DFT results

When an N atom (bonded to 4 Ga at 1.91 to 1.97 Å; 2.4 Å from the defect's centre; 6.1 Å into the GaN from the interface at the N face (000-1) of GaN) at interstitial H (charge -1; 5.5 Å into the GaN from the interface at the Ga face (0001) of GaN) in a stack of pseudomorphic Al0.25Ga0.75N/GaN(0001) is calculated with HSE (remark: one small model of the interface; the alloy is an ordered stand-in), the intrinsic-atomic-orbital (IAO) charge of N (ground state) is -0.87 e.

When an N atom (bonded to 3 Si at 1.65 to 1.76 Å; 3.0 Å from the defect's centre; 5.5 Å into the amorphous Si3N4 from the interface at the metal face (0001) of Al0.25Ga0.75N) at an N vacancy (charge +1; 3.4 Å into the amorphous Si3N4 from the interface at the metal face (0001) of Al0.25Ga0.75N) in a stack of Al0.25Ga0.75N with Si3N4 films on its polar faces is calculated with HSE (remark: one small model of the interface), the intrinsic-atomic-orbital (IAO) charge of N (ground state) is -1.11 e.

When an N atom (bonded to 3 Si at 1.68 to 1.76 Å; 3.8 Å from the defect's centre; 3.7 Å into the amorphous Si3N4 from the interface) at a Si dangling bond (backed by two N and one O) (charge -1; 0.2 Å into the amorphous Si3N4 from the interface) in a stack of SiO2 on Si3N4 is calculated with HSE (remark: one small model of the interface), the intrinsic-atomic-orbital (IAO) charge of N (ground state) is -1.09 e.

When an N atom (bonded to 3 Si at 1.80 to 1.88 Å; 1.0 Å into the amorphous Si3N4 from the interface) in a stack of Si3N4 film on the Si(111) substrate is calculated with HSE (remark: one small model of the interface), the intrinsic-atomic-orbital (IAO) charge of N (ground state) is -1.01 e.